Simulation summary

formula	system	functional	shortest Cs-B distance [Å]	deformation energy of the sheet [eV]
one Cs atom on free-standing monolayer h-BN with a single B vacancy whose 3 rim atoms are replaced by O	at the transition state for passing through	r2SCAN+rVV10	2.75	9.40